First-principles data

At the rev-vdW-DF2 level, MnNb2S4Se2 in P3m1 (spins ferromagnetic) shows a density of states within about 0.4 eV of the Fermi energy of 0.695 states/eV per atom, a spin polarisation of the electronic states near the Fermi level of -6.39 % and a largest local magnetic moment (spin contribution) of 2.554 μ_B.